Compound; Space group; Case; Theory; Remark; Work function [eV]; measured
Co1 Ir1; -; (010)-oriented film, about 8 Å thick ({0001} on the underlying hexagonal axes); r2SCAN; doubtful; 5.2; -
hcp barium; -; (0001)-oriented surface, 14.2 Å film; HSE06; -; 2.3; Ba (Im-3m): work function = 2.48 eV (polycrystal, photoelectric)
Au1 Cu1; I4_1/amd; (110)-oriented surface, 12.0 Å film; r²SCAN+D3(BJ)-ATM; -; 4.7; -
Au3 Co2 Hf3; P-62m; (10-10)-oriented surface, 12.0 Å film; HSE12s; -; 3.8; -
MgNi2Sb; Fm-3m; (110) surface, 10.8 Å film; rVV10; -; 4.2; -
Co1 Fe5 Ni4; P4/mmm; (110)-oriented surface, 7.0 Å film; r²SCAN+rVV10; -; 4.6; -
Mg2 Sc1 Zn1; I4/mmm; (100)-oriented surface, 9.0 Å film; r²SCAN+D3(BJ); -; 3.7; -
CdCl2-type cobalt chloride; -; 2D form, 1 layer; LDA; -; 6.1; -
Al1 Ba1 Sn1 Zn2; I4mm; (100)-oriented surface, 9.2 Å film; r2SCAN; -; 3.5; -
PtGe2 (platinum digermanide); -; (110)-oriented film, about 11 Å thick, with Ni for the outermost Pt; r2SCAN; -; 4.7; -
Mo1 W2; Cmcm; (001)-oriented surface, 8.9 Å film; LDA; -; 4.6; -
YZrCo2; P4/mmm; (110) surface, 6.8 Å film; r2SCAN; doubtful; 3.7; -
Pd2AuCu2; -; (001) film, about 9 Å thick ({110} on the underlying tetragonal axes), with Pt for the outermost Pd; HSEsol; -; 5.3; -
Fe4 Ru1 V5; P4/mmm; (101)-oriented surface, 8.5 Å film; r2SCAN; doubtful; 4.1; -
GdTe3 (gadolinium tritelluride); Cmcm; 2D form, 1 layer; HSE06+D3(BJ); doubtful: this k-mesh is coarse for a metal; 5.1; -
Fe2 Ni5; C2/c; (110)-oriented surface, 8.0 Å film; LDA; -; 4.7; -